{"compound": "interstitial H near the interface of SiO2 on relaxed Si0.25Ge0.75(001)", "system": "depth of 1.2 Å in amorphous SiO2 from interface 2, 1 Ge neighbor(s) in charge state +1, 1 Si neighbor(s) in charge state -1", "method": "r²SCAN", "remark": "one site in one model; one charge is only metastable; its rebonding leaves an atom further out short of a bond; its depth differs with its charge; the same calculation in HSE06 missed its lab check", "(+1/-1) charge transition level above the VBM of Si0.25Ge0.75 [eV]": -0.02, "(0/-1) charge transition level above the VBM of Si0.25Ge0.75 [eV]": -0.05}